Computed values

At the r²SCAN on r²SCAN+rVV10 geometries level, a slab model of the tetragonal HfO₂ (001) surface (P42/nmc, free-standing, 6 cation layers) (Miller indices referred to a 3.6 × 3.6 × 5.2 Å cell, 2 H₂O adsorbed per 25 Å² surface cell on each side) (remark: not checked against measurements; the film left that phase as it relaxed, and what it became depends on the search) shows an excess energy per surface area (mean of both faces, relative to the crystal and free H2O at 0 K) of -0.529 J/m² and an energy relative to the bulk monoclinic (P21/c) phase and free H2O at 0 K of 7.5 meV per cation.